Simulation summary

HSE06 predicts that Fe on Ga's site next to P on N's site in wurtzite GaN (P63mc) (charge +1, spin 2, about C3v symmetry, nucleus: Ga with 4 N at 1.92 to 1.98 Å, 2.91 Å from the atom with the most spin, mean of 3 alike) (remark: may be spin-contaminated; the isotropic part lacks core polarization) has an isotropic ⁶⁹Ga hyperfine coupling a of 7.07 MHz and an axial ⁶⁹Ga hyperfine coupling b (A∥ = a + 2b) of 0.81 MHz.
HSE06 predicts that the H–Li complex (H(i)–Li(Ga)) in beta-Ga2O3 (#12) (charge +1, spin 1, on the Ga site with 4 O at a mean 1.84 Å, about Cs symmetry, nucleus: Ga with 4 O at 1.82 to 1.89 Å, 1.89 Å from the atom with the most spin, mean of 2 alike) (remark: the isotropic part lacks core polarization) has an isotropic ⁶⁹Ga hyperfine coupling a of -38.3 MHz and an axial ⁶⁹Ga hyperfine coupling b (A∥ = a + 2b) of 0.61 MHz.